DFT results

H<sub>2</sub> adsorbed on Mo(110) with a precoverage of 1.8 CH<sub>2</sub>CHCH<sub>2</sub> nm⁻², supercell area of 1.12 nm² by r2SCAN+rVV10//rev-vdW-DF2 (remark: the same calculation in rev-vdW-DF2 missed its lab check on clean surfaces; it may split as it lands) => shift in adsorption energy vs. the clean surface (positive if weaker) 0.00 eV